| formula | space group | case | method | volume per atom [A^3/atom] |
|---|---|---|---|---|
| W4Zn3 | C2/m | - | r²SCAN | 15 |
| Fe3Co4Ge | P4/mmm | - | r²SCAN | 12 |
| In$_{2}$Sn$_{5}$V$_{3}$ | Amm2 | nonmagnetic calculation | r²SCAN | 25 |
| Ca$_{4}$Ga$_{2}$N$_{6}$Sn | C2/m | - | r²SCAN | 14 |